Mg3La3PdAu2 (space group P31m) by r2SCAN-L => D(E) averaged from about 0.4 eV below to about 0.4 eV above E_F 0.857 states/eV per atom
Bi2TeSeS (space group C2/m) by r2SCAN+D3(BJ) => E_form -0.41 eV/atom
Ca4Ag3AuPb8 (space group I-42m) by BEEF-vdW => calculated electronic band gap 0.00 eV
GdCu2O4 (space group I41/a), neutral H interstitial, 28-atom cell by PBEsol => D(E) averaged from about 0.4 eV below to about 0.4 eV above E_F 0.377 states/eV per atom, spin polarization ratio near the Fermi energy 10.23 %, cell spin magnetic moment 30.91 μ_B, largest local magnetic moment (spin contribution) 6.888 μ_B
MoPtPdNi (space group P4mm), (110)-oriented surface, film 3.8 angstroms in thickness by PET-OMat-S (machine-learned potential) => specific surface energy 2.07 J/m²
ZrS2, substitutional selenium on the sulfur site (Se_S) in a sheet, 2.08% Se doping by r2SCAN => E_vac − E_VBM 6.79 eV
Al4TeS3 (space group Pm-3m) by r2SCAN (remark: doubtful: the cell and its end members may not have kept one structure) => energy of mixing ΔE_mix (reference states: AlTe and AlS, both in space group Fm-3m) 91.81 meV atom⁻¹
Ba5Ca (space group Amm2), (010) surface, 8.5 Å film by BEEF-vdW (remark: doubtful: it includes the strain energy of another functional's geometry) => specific surface energy 0.37 J/m²